At the PW91 level, L12-ordered PtFe$_3$ (111) (8.5 Å film) shows a WF of 4.66 eV.